Computed values

## low-cristobalite SiO<sub>2</sub>(101) carrying 4.9 single silanol (≡Si–OH) sites per nm², etch step (*O)SiCl3 + HF(g) → *OH + SiCl3F(g) (HF breaking the last Si-O back bond; once the site has reacted with 2 HCl), computational cell spanning 1.63 nm² in the surface plane
HSE06-D3(BJ)//r²SCAN+rVV10 results
remark: not checked against measurements
E<sub>ads</sub> = E(surface + reactant) − E(surface) − E(reactant): -0.59 eV
overall reaction energy (isolated reactants to isolated products): 0.12 eV
ΔE (separated reactants → adsorbed products): -0.21 eV
energy required to desorb the volatile reaction product: 0.34 eV